Calculated properties

formula & symmetry & case & functional & WF [eV] \\
\hline
Ni$_2$S$_6$Ta$_9$(11$\bar{2}$0) & P$\bar{6}$2m & terminated by a half-occupied layer of S over Ta (out of Ta$_2$S), S, a half-occupied layer of S and 2 Ta & DFT (r2SCAN) & 4.30 \\